DFT results

crystal & symmetry & functional & remark & result \\
\hline
rhombohedral Mn3GeBr8 & R-3m, rhombohedral & HSE06 hybrid DFT & - & calculated smallest direct gap 3.92 eV \\
rhombohedral RbCo2SbBr8 & R-3, rhombohedral & r²SCAN+U+rVV10 shifted to the HSE06 gap & - & long-wavelength refractive index 2.07; ion-clamped dielectric constant 4.27; refractive index at 589 nm 2.18; Δn (long-wavelength limit) 0.019; optical anisotropy Δn (589 nm) 0.027; Abbe number Vd 12 \\
orthorhombic MnIr3Al4 intermetallic & Pmmm, orthorhombic & r2SCAN meta-GGA & - & absolute local spin moment on Mn including SOC 3.08 μ_B; net spin moment μS from a spin-orbit calculation 2.78 μB per formula unit \\
trigonal RbAgSO4 & P31c, trigonal & r2SCAN meta-GGA & - & shortest S–O bond length 1.48 Å; shortest Ag–O bond length 2.30 Å; shortest Rb–O bond length 2.95 Å \\
tetragonal CaAg2Zn4 intermetallic & I4/mmm, tetragonal & r2SCAN meta-GGA & - & color coordinate L* 77; a* value 3; yellowness (b*) -6; CIE 1976 a,b chroma 7 \\
Zr6NiSe2 & P-62m & r2SCAN meta-GGA & metallic, and in good metals electrons carry most of the heat & Pugh's ratio B/G 1.88; longitudinal speed of sound 5.49 km s⁻¹; shear wave velocity 3.06 km s⁻¹; average acoustic velocity 3.41 km s⁻¹; T_Debye 377 K; glass limit of κ_lat 0.89 W/m·K \\
orthorhombic Pd3Ag4Au4 intermetallic & Immm, orthorhombic & r2SCAN meta-GGA & - & mean Bader charge on palladium atoms -0.02 e; mean Bader charge on silver atoms 0.19 e; mean Bader charge on gold atoms -0.18 e \\
monoclinic Fr2H2Se & C2/c, monoclinic & r²SCAN+rVV10 & - & average Bader volume of Fr 43.2 Å^3; average Bader volume of H 9.6 Å^3; average Bader volume of Se 47.4 Å^3 \\